Calculated properties

wurtzite AlN (space group P6₃mc, #186), Zn_Al-Be_Al complex, charge -1, spin 1/2, about Cs symmetry, nucleus: N with 4 Al at 1.88 to 1.90 Å, 2.92 Å from the atom with the most spin, mean of 2 alike | DD-PBE0 on HSE06 geometries | isotropic ¹⁴N hyperfine coupling a: 2.23 MHz | axial ¹⁴N hyperfine coupling b (A∥ = a + 2b): 1.78 MHz | quadrupole coupling eQVzz/h of ¹⁴N: 0.15 MHz | net spin on the atom (in its Voronoi cell): 0.030 electrons
wurtzite GaN (space group P63mc), Ge on Ga's site next to Li on Ga's site, charge 0, spin 1/2, about Cs symmetry, nucleus: N with 4 Ga at 1.94 to 1.96 Å, 2.99 Å from the atom with the most spin, mean of 2 alike | HSE06 | isotropic ¹⁴N hyperfine coupling a: 4.20 MHz | axial ¹⁴N hyperfine coupling b (A∥ = a + 2b): 2.50 MHz | quadrupole coupling eQVzz/h of ¹⁴N: 0.21 MHz | field-gradient asymmetry η: 0.39 | net spin on the atom (in its Voronoi cell): 0.044 electrons | net s spin on the atom (in its PAW sphere): 0.002 electrons